Calculated properties

* SiH<sub>3</sub> on Si-terminated TaSi<sub>2</sub>(10-12) with a preadsorbed CH<sub>3</sub> density of 7.9 × 10¹⁴ cm⁻², lateral cell area: 1.53 nm²: r²SCAN+rVV10//rev-vdW-DF2 (remark: the same calculation in rev-vdW-DF2 missed its lab check on clean surfaces; the surface itself rearranges; the layer has a lower arrangement that the search missed) formation energy ΔE<sub>f</sub> with respect to gaseous SiH<sub>4</sub> and H<sub>2</sub> -0.61 eV, change in adsorbate binding energy from the clean surface (positive = weakened, negative = strengthened) 0.37 eV
* Si on C's site near the interface of nitrided SiO2 on the polar faces of 4H-SiC, 6.4 Å into the 4H-SiC from interface 1, the Si face, (0001), of 4H-SiC against nitrided SiO2, at a site bonded to 4 Si, Fermi level at the VBM of 4H-SiC, against Si and graphite: DFT (r2SCAN) (remark: one site in one model; not checked against measurements) E<sub>form</sub>(q = +2) 4.53 eV, E<sub>form</sub>(q = +1) 4.26 eV, E<sub>form</sub>(q = 0) 4.42 eV
* CHOH* on Ir(100): RPBE//rev-vdW-DF2 (remark: the same calculation in rev-vdW-DF2 missed its lab check) formation energy referenced to gas-phase CH<sub>4</sub>, H<sub>2</sub>O and H<sub>2</sub> 1.35 eV
* interstitial H near the interface of Al2O3 on Si(001), 0.8 Å into the Si from interface 1, the upper (001) face of Si against Al2O3, bonded to 1 O at charge +1, bonded to 1 Si at charge -1, Fermi level at the VBM of Si, against H2 molecules: hybrid DFT (HSE06) (remark: one site in one model; its rebonding leaves an atom further out short of a bond; not checked against measurements) E<sub>form</sub>(q = -1) 2.26 eV